compound; symmetry; case; functional; remark; result
pristine β-Si3N4(0001); -; C atom (bonded to 2 C and Co) of intact adsorbed dicobalt hexacarbonyl tert-butylacetylene, coverage 0.67 per nm²; HSE06 ΔSCF on r2SCAN+rVV10 geometries; "not checked against measurements; the surface is metastable, as it has a lower form; partly dissociated, with a bond stretched by over 18%; at best metastable, as a reacted form is lower; a bond of the surface opens"; core-level C 1s binding-energy shift (relative to C bonded to 2 C and 2 Co in gaseous CCTBA) -1.79 eV
α-cristobalite SiO2(101) with 4.9 single silanols per nm²; -; "C atom (in C12H21O5Ti; bonded to O and 3 C; one of 2 alike) of the adsorbed product of the step O-Ti(C5Me5)(OMe)2* + O3 → O-Ti(OMe)2(C5Me5O3)* (earlier: Ti(C5Me5)(OMe)3 binds at O-H and loses OMe as MeOH), coverage 0.61 per nm²"; PBEsol ΔSCF on r2SCAN+rVV10 geometries; "not checked against measurements; the product may have lower forms"; core-level C 1s binding-energy shift (relative to C bonded to 3 C and Ti in gaseous Ti(C5Me5)(OMe)3) 2.24 eV
hydroxylated α-Al2O3(0001) termination with 15.3 μ-OH/nm²; -; "C atom (in a molecule with no bond to the surface; bonded to H, 2 C and Ru; C-C 1.43 to 1.52 Å, C-Ru 2.16 Å; one of 4 alike) of intact adsorbed (benzene)(1,3-cyclohexadiene)ruthenium, coverage 0.73 per nm²"; HSE06 ΔSCF on r2SCAN+rVV10 geometries; not checked against measurements; core-level C 1s binding-energy shift (relative to C bonded to H, 2 C and Ru in gaseous Ru(C6H6)(chd), a mean over 4 such atoms) -1.14 eV
bare monoclinic HfO2(-111); -; "C atom (bonded to 3 H and N; C-N 1.46 Å) of intact adsorbed Zr(NMe2)4, coverage 0.76 per nm²"; PBEsol ΔSCF on r2SCAN+rVV10 geometries; not checked against measurements; C 1s core-level shift (CLS) vs. gas-phase Zr(NMe2)4 C bonded to 3 H and N, mean of 8 alike atoms -0.09 eV
clean NiSi(010) (Pnma setting, b the shortest axis); -; "C atom (bonded to H and 2 C, and to Ni of the surface; one of 2 alike) of adsorbed MgCp2 (with a ligand detached from its metal), coverage 0.89 per nm²"; r2SCAN ΔSCF on r2SCAN+rVV10 geometries; "not checked against measurements; the thin slab distorts; the surface is metastable, as it has a lower form; partly dissociated, with a bond stretched by over 18%; at best metastable, as a reacted form is lower"; "core-level C 1s binding-energy shift (relative to C bonded to H, 2 C and Mg in gaseous MgCp2, after adding the adsorbate-free surface's work function) -1.03 eV; initial-state part of the C 1s shift (relative to C bonded to H, 2 C and Mg in gaseous MgCp2, after adding the adsorbate-free surface's work function) 1.61 eV; final-state (screening) part of the C 1s shift (relative to C bonded to H, 2 C and Mg in gaseous MgCp2, after adding the adsorbate-free surface's work function) -2.64 eV"
bixbyite-phase Y2O3(111) after hydroxylation, with 3.1 OH/nm² in bridging positions; -; "C atom (in C6H6N; bonded to H and 2 C; C-C 1.38 to 1.40 Å; one of 2 alike) of the adsorbed product of the step OH* + aniline → NHPh* + H2O, coverage 0.52 per nm²"; PBEsol ΔSCF on r2SCAN+rVV10 geometries; "not checked against measurements; the product may have lower forms"; core-level C 1s binding-energy shift (relative to C bonded to H and 2 C in gaseous aniline, C-C 1.39 to 1.40 Å) -1.01 eV
SiO2/4H-SiC (polar faces, model 3); -; "C atom (bonded to 4 Si at 1.87 to 1.89 Å; 4.9 Å from the defect's centre; 3.9 Å into the 4H-SiC from the interface at the Si face (0001) of 4H-SiC) at interstitial H (charge -1; 7.0 Å into the 4H-SiC from the interface at the C face (000-1) of 4H-SiC) in a stack"; PBEsol ΔSCF on HSE06 geometries; "atoms' shifts narrowly missed their lab check; one small model of the interface"; "ΔBE (C 1s, same atom, with defect minus without) -0.30 eV; initial-state contribution to the C 1s core-level shift relative to the same atom without the defect -0.30 eV; final-state contribution to the C 1s core-level shift relative to the same atom without the defect 0.00 eV"
silicon (100) surface in the 2×1 reconstruction with one fluorine atom bonded to each dimer atom; -; "C atom (in C2H4; bonded to 2 H and C, and to Si of the surface; one of 2 alike) of reacted C2H4 (inserted into a surface Si-Si bond), coverage 0.85 per nm²"; r2SCAN ΔSCF on r2SCAN+rVV10 geometries; "not checked against measurements; other products may be lower"; "ΔEB(C 1s) relative to C coordinated by 2 H and one C in C2H4 gas -0.41 eV; C 1s BE shift due to initial-state effects (ref. C bound to 2 H and C in C2H4 vapour) 1.91 eV; final-state contribution to the C 1s core-level shift relative to C bonded to 2 H and C in gas-phase C2H4 -2.32 eV"
bare TiN(100); -; "C atom (bonded to H, 2 C and Mg; one of 6 alike) of intact adsorbed MgCp2, coverage 0.86 per nm²"; PBEsol ΔSCF on r2SCAN+rVV10 geometries; "not checked against measurements; partly dissociated, with a bond stretched by over 18%; the hole is probably overscreened in this small cell; a charge-transfer final state, so the main line may lie higher"; core-level C 1s binding-energy shift (relative to C bonded to H, 2 C and Mg in gaseous MgCp2, after adding the adsorbate-free surface's work function) -1.83 eV
uncovered (111) face of rhodium; -; "C atom (bonded to H and 2 C, and to Rh of the surface; one of 4 alike) of intact adsorbed CpH, coverage 1.01 per nm²"; RPBE ΔSCF on r2SCAN+rVV10 geometries; not checked against measurements; core-level C 1s binding-energy shift (relative to C bonded to H and 2 C in gaseous CpH, a mean over 4 such atoms, after adding the adsorbate-free surface's work function) -1.38 eV
4H-SiC; #186; Sc_Si-H_i pair, 4H polytype, charge 0, on the Si site with 4 C at 1.88 to 1.89 Å, atom: C with 3 Si at 1.83 to 1.84 Å and 1 Sc at 2.11 Å, 2.1 Å from the defect; PBEsol ΔSCF on r2SCAN geometries; such values missed their lab check; "C 1s BE shift referenced to the same crystallographic site in the pristine host -0.87 eV; C 1s XPS chemical shift vs. the mean of all carbon sites in the defect-free crystal -0.89 eV"
(010)-oriented β-Ga2O3 with a hydroxylated surface (terminal OH: 5.8 × 10¹⁴ cm⁻², bridging OH: 5.8 × 10¹⁴ cm⁻²); -; "C atom (in CH3Ga; bonded to 3 H and Ga) of the adsorbed product of the step O-H* + O-GaMe2* → (O)2GaMe* + CH4 (earlier: GaMe3 binds at O-H and loses Me as CH4), coverage 0.73 per nm²"; PBEsol ΔSCF on r2SCAN+rVV10 geometries; "not checked against measurements; the product may have lower forms"; ΔBE(C 1s) vs. C bonded to 3 H and Ga in GaMe3(g) -1.11 eV
hydroxylated (0001) slab of hexagonal La2O3 (OH coverage: 10.0 nm⁻²); -; "C atom (in C5H7O2; bonded to O and 2 C; one of 2 alike) of reacted acetylacetone (enol) (split into C5H7O2 (on La) and H (on O)), coverage 0.83 per nm²"; r2SCAN ΔSCF on r2SCAN+rVV10 geometries; "not checked against measurements; one of several forms of this termination; the surface is metastable, as it has a lower form; other products may be lower; a little less sure, as it converged slowly"; "C 1s XPS chemical shift vs. C bonded to O and 2 C in gaseous acetylacetone, C–O 1.25 Å, C–C 1.43–1.50 Å -1.97 eV; final-state (screening) part of the C 1s shift (relative to C bonded to O and 2 C in gaseous Hacac, C-O 1.25 Å, C-C 1.43 to 1.50 Å) -1.24 eV"
C; #227; Rh_C, charge -1, atom: C with 3 C at 1.43 to 1.51 Å and 1 Rh at 1.83 Å, 1.8 Å from the defect; HSE06 ΔSCF on r2SCAN geometries; "such values missed their lab check; the ground state's spin is unsure; one k-point can split like atoms by about 0.3 eV"; change in carbon 1s binding energy from its perfect-crystal value -3.55 eV
clean AlN(10-10) surface; -; "C atom (bonded to H and 2 C, and to Al of the surface; one of 2 alike) of adsorbed RuCp2 (with a ligand detached from its metal), coverage 1.08 per nm²"; PBEsol ΔSCF on r2SCAN+rVV10 geometries; "not checked against measurements; partly dissociated, with a bond stretched by over 18%"; core-level C 1s binding-energy shift (relative to C bonded to H, 2 C and Ru in gaseous RuCp2) -0.69 eV
surface-hydroxylated m-ZrO2(-111) (4.5 OH_br/nm²); -; "C atom (bonded to 3 H and Ga; C-Ga 1.98 Å) of intact adsorbed GaMe3, coverage 0.75 per nm²"; HSE06 ΔSCF on r2SCAN+rVV10 geometries; "not checked against measurements; a bond of the surface opens"; ΔBE(C 1s) vs. C bonded to 3 H and Ga in GaMe3(g) -1.72 eV
Ir(111), with a quarter layer of O in fcc hollows (2×2); -; C atom (bonded to 3 H and N) of intact adsorbed HNEtMe, coverage 0.98 per nm²; RPBE ΔSCF on r2SCAN+rVV10 geometries; not checked against measurements; core-level C 1s binding-energy shift (relative to C bonded to 3 H and N in gaseous HNEtMe, after adding the adsorbate-free surface's work function) -0.54 eV
uncovered (110) face of tungsten; -; C atom (bonded to H and 2 C, and to 3 W of the surface) of intact adsorbed ZrCp(NMe2)3, coverage 0.88 per nm²; PBEsol ΔSCF on r2SCAN+rVV10 geometries; "not checked against measurements; partly dissociated, with a bond stretched by over 18%"; core-level C 1s binding-energy shift (relative to C bonded to H, 2 C and Zr in gaseous ZrCp(NMe2)3, after adding the adsorbate-free surface's work function) -0.13 eV
clean MgO(100) surface; -; "C atom (bonded to 2 H, C and Al; one of 3 alike) of intact adsorbed AlEt3, coverage 0.71 per nm²"; HSE06 ΔSCF on r2SCAN+rVV10 geometries; not checked against measurements; C 1s BE shift from C bound to 2 H, C and Al in gas-phase TEAl -1.70 eV
bare amorphous InGaZnO4; -; "C atom (bonded to 3 H and N; one of 10 alike) of intact adsorbed Ta(NMe2)5, coverage 0.86 per nm²"; PBEsol ΔSCF on r2SCAN+rVV10 geometries; "not checked against measurements; one small patch, and a learned potential made the glass; partly dissociated, with a bond stretched by over 18%; at best metastable, as a reacted form is lower; a bond of the surface opens"; ΔBE(C 1s) referenced to C with 3 H neighbors and one N neighbor in gaseous Ta(NMe2)5 0.48 eV
hydroxylated anatase TiO2(001), with 4.7 terminal OH per nm²; -; "C atom (bonded to 3 H and N; one of 2 alike) of intact adsorbed 1,3-dimethylimidazol-2-ylidene, coverage 0.78 per nm²"; HSE06 ΔSCF on r2SCAN+rVV10 geometries; "not checked against measurements; the real surface's full reconstruction is left out; at best metastable, as a reacted form is lower"; core-level C 1s binding-energy shift (relative to C bonded to 3 H and N in gaseous IMe) -0.31 eV
clean GaAs(110) surface; -; "C atom (bonded to 3 H and N; one of 8 alike) of intact adsorbed Ti(NMe2)4, coverage 0.74 per nm²"; PBEsol ΔSCF on r2SCAN+rVV10 geometries; not checked against measurements; shift of the C 1s binding energy relative to C bonded to 3 H and N in gaseous Ti(NMe2)4, mean over 8 alike atoms 0.31 eV
hydroxylated wurtzite ZnO(10-10) with 3.0 on-top OH, 3.0 μ-OH and 3.0 H2O per square nanometre; -; "C atom (in C4H12NSi; bonded to 3 H and C; one of 2 alike) of the adsorbed product of the step O-H* + SiH2(NEt2)2 → O-SiH2(NEt2)* + HNEt2, coverage 0.75 per nm²"; r2SCAN ΔSCF on r2SCAN+rVV10 geometries; "not checked against measurements; the product may have lower forms"; "carbon 1s binding-energy shift relative to gas-phase SiH2[N(C2H5)2]2 C bonded to 3 H and C -0.80 eV; initial-state part of the C 1s shift (relative to C bonded to 3 H and C in gaseous SiH2(NEt2)2) -0.10 eV; final-state (screening) part of the C 1s shift (relative to C bonded to 3 H and C in gaseous SiH2(NEt2)2) -0.70 eV"
bare C54-TiSi2(001); -; "C atom (in C4H10N; bonded to 3 H and C, and to Ti of the surface) of reacted Ta(NtBu)(NEt2)3 (split into C12H29N3Ta (on Si and Ti) and C4H10N (on Si and Ti)), coverage 0.64 per nm²"; r2SCAN ΔSCF on r2SCAN+rVV10 geometries; "not checked against measurements; the thin slab distorts; the surface is metastable, as it has a lower form; other products may be lower"; "core-level C 1s binding-energy shift (relative to C bonded to 3 H and C in gaseous Ta(NtBu)(NEt2)3, a mean over 6 such atoms, after adding the adsorbate-free surface's work function) -0.99 eV; initial-state part of the C 1s shift (relative to C bonded to 3 H and C in gaseous Ta(NtBu)(NEt2)3, a mean over 6 such atoms, after adding the adsorbate-free surface's work function) 1.26 eV; final-state (screening) part of the C 1s shift (relative to C bonded to 3 H and C in gaseous Ta(NtBu)(NEt2)3, a mean over 6 such atoms, after adding the adsorbate-free surface's work function) -2.25 eV"
uncovered (110) face of tantalum; -; "C atom (in C2H5Al; bonded to 2 H and Al, and to 2 Ta of the surface) of reacted AlMe2Cl (split into C2H5Al (on Ta), H (on Ta) and Cl (on Ta)), coverage 0.81 per nm²"; PBEsol ΔSCF on r2SCAN+rVV10 geometries; "not checked against measurements; other products may be lower"; C 1s CLS (reference: C bonded to 3 H and Al in AlMe2Cl gas, WF of the adsorbate-free surface added) -1.73 eV
Ge(100)-(2×1), with one H on each dimer atom; -; "C atom (in C4H12NSi; bonded to 3 H and C; one of 2 alike) of the adsorbed product of the step Ge-H* + SiH2(NEt2)2 → Ge-SiH2(NEt2)* + HNEt2, coverage 0.78 per nm²"; PBEsol ΔSCF on r2SCAN+rVV10 geometries; "not checked against measurements; the product may have lower forms"; carbon 1s binding-energy shift relative to gas-phase SiH2[N(C2H5)2]2 C bonded to 3 H and C -0.74 eV
fluorinated bixbyite In2O3(111), with 3.4 bridging F per nm²; -; "C atom (in CHO2; bonded to H and 2 O) of reacted HCOOH (split into CHO2 (on In) and H (on O)), coverage 0.56 per nm²"; PBEsol ΔSCF on r2SCAN+rVV10 geometries; "not checked against measurements; other products may be lower; less sure, as electrons probably drifted into a level that the hole pulls down"; C 1s XPS peak shift on the binding-energy scale (zero at C bonded to H and 2 O in gas-phase HCOOH) -1.51 eV
bare cubic TaN(100), distorted; -; "C atom (bonded to H, 2 C and Co; one of 4 alike) of intact adsorbed CoCp2, coverage 0.65 per nm²"; RPBE ΔSCF on r2SCAN+rVV10 geometries; "not checked against measurements; the thin slab distorts; the surface is metastable, as it has a lower form; partly dissociated, with a bond stretched by over 18%; the slab is probably too thin, so it may be 0.4 eV off"; C 1s BE shift from C with 4 bonded H neighbors in CH4 vapor (WF of the adsorbate-free surface added) -3.45 eV
non-crystalline Ta2O5 carrying 4.7 OH per nm² of surface; -; "C atom (bonded to H and 2 C; one of 3 alike) of intact adsorbed pyridine, coverage 0.79 per nm²"; r2SCAN ΔSCF on r2SCAN+rVV10 geometries; "not checked against measurements; one small patch, and a learned potential made the glass; the surface is metastable, as it has a lower form"; "ΔEB(C 1s) vs. C bonded to H and 2 C in pyridine gas, averaged over 3 such atoms -0.82 eV; initial-state part of the C 1s shift (relative to C bonded to H and 2 C in gaseous pyridine, a mean over 3 such atoms) 0.36 eV; final-state (screening) part of the C 1s shift (relative to C bonded to H and 2 C in gaseous pyridine, a mean over 3 such atoms) -1.18 eV"